Calculated properties

binary-encounter-Bethe (BEB) theory on Hartree-Fock orbitals with an ωB97M-V threshold run on gaseous BH(NH3), name: amminehydridoboron (remark: not checked against measurements; a ground state's spin is unsure) finished: maximum total ionisation cross section by electron impact = 6.77 Å², energy of the electron-impact ionisation cross-section maximum = 58 eV
binary-encounter-Bethe (BEB) theory on Hartree-Fock orbitals with an ωB97M-V threshold run on gaseous MoCl4(NEt2), name: tetrachloro(diethylamido)molybdenum (remark: not checked against measurements; its ionization threshold is unsure; Hartree-Fock's electronic state may differ from DFT's) finished: maximum total ionisation cross section by electron impact = 28.0 Å², energy of the electron-impact ionisation cross-section maximum = 74 eV